Simulation summary

r²SCAN+rVV10 run on Ta5Nb2Co6 [R-3m], (10-11) surface, 12.6 Å film finished: near-Fermi-level density of states (DOS, window half-width ≈ 0.2 eV) = 1.142 states/eV per atom
DFT-PBEsol run on Fe3 Mn1 Ni4 [I4/mmm] finished: incompressibility = 198 GPa
DFT-HSE06 run on As1 Nb1 O4 [P-1], Si_As defect, site fraction 1/6 (remark: doubtful: it includes the strain energy of another functional's geometry) finished: substitutional energy = -1.4 eV
DFT (LDA) run on Bi2 Ca1 F8, (100) film, roughly 8 angstroms thick, using the ordered phase's crystallographic axes, outermost fluorine atoms replaced by chlorine finished: calculated smallest direct gap = 0.378 eV
DFT-HSE06 run on LaCoSb2 [P4/nmm], (101) surface, 8.0 Å film finished: calculated band-gap energy = 0.0 eV
DFT-r2SCAN run on Ag1 Cu3 [P4/mmm], (110) surface, t_film = 7.6 Å finished: γ_surf = 1.4 J/m²
DFT-PBEsol run on Pt1 S7 Sn3 Te1 [R3m], Nb_Pt defect, site fraction 1/4 finished: substitutional energy = -1.3 eV
LDA (VWN) run on Ga1 Ni1 Pt4 [Cmmm], (010) surface, t_film = 11.1 Å finished: calculated band-gap energy = 0.0 eV
BEEF-vdW run on BaIrCu [C2/m], La substituting for Ba, 1 in 12 (remark: doubtful: it includes the strain energy of another functional's geometry) finished: substitutional energy = -0.6 eV
DFT-r2SCAN run on As1 In5 P1 Sb3 [Imm2], (010) surface, t_film = 8.9 Å finished: ionization potential = 4.8 eV
optB86b-vdW run on Co2 Hf1 Ni1 Si5 [P3m1], neutral N_i defect, pure-element reservoirs, 36-atom supercell (remark: doubtful: it includes the strain energy of another functional's geometry) finished: defect formation enthalpy ΔH_f = -1.4 eV
DFT-r2SCAN run on Co1 Sn2 [I4/mcm], (100) surface, t_film = 12.6 Å finished: average distance from each atom to its closest neighbor = 2.589 Å, distance between the top and bottom atomic planes of the slab = 11.67 Å, separation of the closest pair of atoms = 2.529 Å